DFT results

Within PBEsol (partly with r2SCAN force constants) + T-matrix and Boltzmann transport, a vanadium dopant on a Si site in β-trisilicon tetranitride (1E20 defects/cc, defect charge +1, free-carrier scattering off) (remark: the same calculation in r2SCAN missed its lab check on dopants that give free carriers; this method makes the pure crystal's conductivity far too high) is found to have a mean phonon-defect scattering rate from the mass change alone (2 THz) of 0.11 ns⁻¹, a mean phonon-defect scattering rate from the mass change alone (3 THz) of 0.76 ns⁻¹, a mean phonon-defect scattering rate from the mass change alone (4 THz) of 2.1 ns⁻¹, a mean phonon-defect scattering rate from the mass change alone (6 THz) of 20 ns⁻¹, a mean phonon-defect scattering rate from the mass change alone (8 THz) of 29 ns⁻¹ and a mean phonon-defect scattering rate from the mass change alone (12 THz) of 27 ns⁻¹. Within PBEsol (partly with r2SCAN force constants) + T-matrix and Boltzmann transport, a Co dopant on a Zn site (Co<sub>Zn</sub>) in ZnInGaO<sub>4</sub> (IGZO) (space group R3m) (ordered structure, neutral charge state, 3 unpaired electrons, defect concentration 1×10²⁰ cm⁻³) (remark: the same calculation in r2SCAN missed its lab check; leaves out scattering by the defect's spin or reorientation; the real, disordered material conducts heat much less well; sensitive to a small gap between the defect's levels) is found to have a mean phonon-defect scattering rate from the mass change alone (0.5 THz) of 5.7e-05 ns⁻¹, a mean phonon-defect scattering rate from the mass change alone (1 THz) of 0.0010 ns⁻¹, a mean phonon-defect scattering rate from the mass change alone (1.5 THz) of 0.0061 ns⁻¹, a mean phonon-defect scattering rate from the mass change alone (2 THz) of 0.026 ns⁻¹, a mean phonon-defect scattering rate from the mass change alone (3 THz) of 0.40 ns⁻¹ and a mean phonon-defect scattering rate from the mass change alone (4 THz) of 1.5 ns⁻¹. Within HSE06 (partly with r2SCAN force constants) + T-matrix and Boltzmann transport, W on C's site in C (space group Fd-3m) (charge +2, W relaxed off the site, no free-carrier scattering, 1e20 defects/cm³) (remark: the same calculation in r2SCAN missed its lab check on dopants that give free carriers; from a small supercell, whose images affect the defect strongly) is found to have a mean phonon-defect scattering rate from the mass change alone (4 THz) of 24 ns⁻¹, a mean phonon-defect scattering rate from the mass change alone (6 THz) of 1300 ns⁻¹, a mean phonon-defect scattering rate from the mass change alone (8 THz) of 270 ns⁻¹, a mean phonon-defect scattering rate from the mass change alone (12 THz) of 78 ns⁻¹, a mean phonon-defect scattering rate from the mass change alone (16 THz) of 55 ns⁻¹ and a mean phonon-defect scattering rate from the mass change alone (24 THz) of 75 ns⁻¹. Within r2SCAN + T-matrix and Boltzmann transport, Au on Zn's site in wurtzite ZnO (space group P63mc) (charge +1, Au relaxed off the site, no free-carrier scattering, 1e20 defects/cm³) (remark: this method missed its lab check on dopants that give free carriers; the longest shear waves are probably too slow; sensitive to a small gap between the defect's levels) is found to have a mean phonon-defect scattering rate from the mass change alone (0.5 THz) of 0.054 ns⁻¹ and a mean phonon-defect scattering rate from the mass change alone (1 THz) of 1.1 ns⁻¹. Within HSE06 (partly with r2SCAN force constants) + T-matrix and Boltzmann transport, a W dopant on a Ga site (W<sub>Ga</sub>) in GaAs (gallium monoarsenide) (charge state q = 0, spin S = 1/2, defect density 1×10²⁰ cm⁻³) (remark: the same calculation in r2SCAN missed its lab check; leaves out scattering by the defect's spin or reorientation; from a small supercell, whose images affect the defect strongly; the force constants are rough) is found to have a mean phonon-defect scattering rate from the mass change alone (0.5 THz) of 0.030 ns⁻¹, a mean phonon-defect scattering rate from the mass change alone (1 THz) of 0.79 ns⁻¹, a mean phonon-defect scattering rate from the mass change alone (1.5 THz) of 14 ns⁻¹, a mean phonon-defect scattering rate from the mass change alone (2 THz) of 66 ns⁻¹, a mean phonon-defect scattering rate from the mass change alone (3 THz) of 23 ns⁻¹ and a mean phonon-defect scattering rate from the mass change alone (4 THz) of 6.9 ns⁻¹. Within r2SCAN + T-matrix and Boltzmann transport, a Si dopant on a Zr site (Si<sub>Zr</sub>) in monoclinic zirconium(IV) oxide (neutral charge state, relaxed off-site Si, defect density 1e20 cm^-3) (remark: this method missed its lab check; the host's anharmonic force constants fit less well than usual) is found to have a mean phonon-defect scattering rate from the mass change alone (1.5 THz) of 0.22 ns⁻¹, a mean phonon-defect scattering rate from the mass change alone (2 THz) of 0.68 ns⁻¹, a mean phonon-defect scattering rate from the mass change alone (3 THz) of 3.8 ns⁻¹, a mean phonon-defect scattering rate from the mass change alone (4 THz) of 12 ns⁻¹, a mean phonon-defect scattering rate from the mass change alone (6 THz) of 52 ns⁻¹ and a mean phonon-defect scattering rate from the mass change alone (8 THz) of 51 ns⁻¹. A Ni dopant on a Ga site (Ni<sub>Ga</sub>) in GaN (gallium mononitride) (1 × 10^20 defects per cm^3, each with charge -1 and 2 unpaired electrons, no phonon scattering by free carriers) was studied in r2SCAN + T-matrix and Boltzmann transport (remark: this method missed its lab check on dopants that give free carriers; leaves out scattering by the defect's spin or reorientation), where its mean phonon-defect scattering rate from the mass change alone (1 THz) equals 0.0011 ns⁻¹, its mean phonon-defect scattering rate from the mass change alone (1.5 THz) equals 0.0059 ns⁻¹, its mean phonon-defect scattering rate from the mass change alone (2 THz) equals 0.019 ns⁻¹, its mean phonon-defect scattering rate from the mass change alone (3 THz) equals 0.12 ns⁻¹, its mean phonon-defect scattering rate from the mass change alone (4 THz) equals 0.58 ns⁻¹ and its mean phonon-defect scattering rate from the mass change alone (6 THz) equals 3.9 ns⁻¹. Within r2SCAN + T-matrix and Boltzmann transport, a Ta dopant on an Al site (Ta<sub>Al</sub>) in AlN (aluminium nitride) (1 × 10²⁰ cm⁻³ defects in the +1 charge state, 1 unpaired electron each, excluding scattering by free carriers) (remark: this method missed its lab check on dopants that give free carriers; leaves out scattering by the defect's spin or reorientation; the force constants are rough) is found to have a mean phonon-defect scattering rate from the mass change alone (2 THz) of 6.8 ns⁻¹, a mean phonon-defect scattering rate from the mass change alone (3 THz) of 110 ns⁻¹, a mean phonon-defect scattering rate from the mass change alone (4 THz) of 560 ns⁻¹, a mean phonon-defect scattering rate from the mass change alone (6 THz) of 90 ns⁻¹, a mean phonon-defect scattering rate from the mass change alone (8 THz) of 56 ns⁻¹ and a mean phonon-defect scattering rate from the mass change alone (12 THz) of 76 ns⁻¹. P on Zn's site in zinc-blende ZnSe (space group F-43m) (charge +1, no free-carrier scattering, 1e20 defects/cm³) was studied in r2SCAN + T-matrix and Boltzmann transport (remark: this method missed its lab check on dopants that give free carriers), where its mean phonon-defect scattering rate from the mass change alone (0.5 THz) equals 0.0049 ns⁻¹, its mean phonon-defect scattering rate from the mass change alone (1 THz) equals 0.10 ns⁻¹, its mean phonon-defect scattering rate from the mass change alone (1.5 THz) equals 0.79 ns⁻¹, its mean phonon-defect scattering rate from the mass change alone (2 THz) equals 5.4 ns⁻¹ and its mean phonon-defect scattering rate from the mass change alone (3 THz) equals 34 ns⁻¹. Within PBEsol (partly with r2SCAN force constants) + T-matrix and Boltzmann transport, Bi on Al's site in alpha-Al2O3 (space group R-3c) (charge +2, no free-carrier scattering, 1e20 defects/cm³) (remark: the same calculation in r2SCAN missed its lab check on dopants that give free carriers) is found to have a mean phonon-defect scattering rate from the mass change alone (2 THz) of 7.6 ns⁻¹, a mean phonon-defect scattering rate from the mass change alone (3 THz) of 190 ns⁻¹, a mean phonon-defect scattering rate from the mass change alone (4 THz) of 400 ns⁻¹, a mean phonon-defect scattering rate from the mass change alone (6 THz) of 69 ns⁻¹, a mean phonon-defect scattering rate from the mass change alone (8 THz) of 65 ns⁻¹ and a mean phonon-defect scattering rate from the mass change alone (12 THz) of 39 ns⁻¹. A N dopant on an O site (N<sub>O</sub>) in alpha-gallium sesquioxide (space group R-3c) (1E20 defects/cm3 of charge +5, N shifted off its lattice site (interstitial-like, adjacent vacancy), phonon scattering by carriers not included) was studied in HSE06 (partly with r2SCAN force constants) + T-matrix and Boltzmann transport (remark: the same calculation in r2SCAN missed its lab check on dopants that give free carriers), where its mean phonon-defect scattering rate from the mass change alone (1.5 THz) equals 0.00018 ns⁻¹, its mean phonon-defect scattering rate from the mass change alone (2 THz) equals 0.00053 ns⁻¹, its mean phonon-defect scattering rate from the mass change alone (3 THz) equals 0.0023 ns⁻¹, its mean phonon-defect scattering rate from the mass change alone (4 THz) equals 0.0050 ns⁻¹, its mean phonon-defect scattering rate from the mass change alone (6 THz) equals 0.0042 ns⁻¹ and its mean phonon-defect scattering rate from the mass change alone (8 THz) equals 0.13 ns⁻¹. Within r2SCAN + T-matrix and Boltzmann transport, an Y dopant on a Si site (Y<sub>Si</sub>) in 3C-carborundum (space group F-43m) (charge state q = 0, spin S = 1/2, defect density 1×10²⁰ cm⁻³) (remark: this method missed its lab check; leaves out scattering by the defect's spin or reorientation) is found to have a mean phonon-defect scattering rate from the mass change alone (2 THz) of 0.37 ns⁻¹, a mean phonon-defect scattering rate from the mass change alone (3 THz) of 2.5 ns⁻¹, a mean phonon-defect scattering rate from the mass change alone (4 THz) of 14 ns⁻¹, a mean phonon-defect scattering rate from the mass change alone (6 THz) of 270 ns⁻¹, a mean phonon-defect scattering rate from the mass change alone (8 THz) of 100 ns⁻¹ and a mean phonon-defect scattering rate from the mass change alone (12 THz) of 54 ns⁻¹. A H dopant on an As site (H<sub>As</sub>) in InAs (indium monoarsenide) (1×10²⁰ cm⁻³ neutral defects, hydrogen relaxed off-site into a vacancy–interstitial-like configuration) was studied in r2SCAN + T-matrix and Boltzmann transport (remark: this method missed its lab check; the host's gap nearly or wholly closes in this functional), where its mean phonon-defect scattering rate from the mass change alone (0.5 THz) equals 0.025 ns⁻¹, its mean phonon-defect scattering rate from the mass change alone (1 THz) equals 0.50 ns⁻¹, its mean phonon-defect scattering rate from the mass change alone (1.5 THz) equals 5.1 ns⁻¹ and its mean phonon-defect scattering rate from the mass change alone (2 THz) equals 12 ns⁻¹. Within HSE06 (partly with r2SCAN force constants) + T-matrix and Boltzmann transport, an Y dopant on an In site (Y<sub>In</sub>) in bixbyite diindium trioxide (In site with C2 symmetry, charge state +2, free-carrier scattering neglected, defect concentration 1 × 10²⁰ cm⁻³) (remark: the same calculation in r2SCAN missed its lab check on dopants that give free carriers) is found to have a mean phonon-defect scattering rate from the mass change alone (0.5 THz) of 0.00074 ns⁻¹, a mean phonon-defect scattering rate from the mass change alone (1 THz) of 0.012 ns⁻¹, a mean phonon-defect scattering rate from the mass change alone (1.5 THz) of 0.061 ns⁻¹, a mean phonon-defect scattering rate from the mass change alone (2 THz) of 0.21 ns⁻¹, a mean phonon-defect scattering rate from the mass change alone (3 THz) of 1.5 ns⁻¹ and a mean phonon-defect scattering rate from the mass change alone (4 THz) of 6.2 ns⁻¹. Within r2SCAN + T-matrix and Boltzmann transport, a substitutional S atom (S<sub>Si</sub>) in Si (elemental silicon) (1 × 10²⁰ neutral defects per cubic centimeter) (remark: this method missed its lab check; rough, as its electronic state depends on the k-points; sensitive to a small gap between the defect's levels) is found to have a mean phonon-defect scattering rate from the mass change alone (1 THz) of 0.00053 ns⁻¹, a mean phonon-defect scattering rate from the mass change alone (1.5 THz) of 0.0029 ns⁻¹, a mean phonon-defect scattering rate from the mass change alone (2 THz) of 0.010 ns⁻¹, a mean phonon-defect scattering rate from the mass change alone (3 THz) of 0.088 ns⁻¹, a mean phonon-defect scattering rate from the mass change alone (4 THz) of 0.63 ns⁻¹ and a mean phonon-defect scattering rate from the mass change alone (6 THz) of 1.0 ns⁻¹.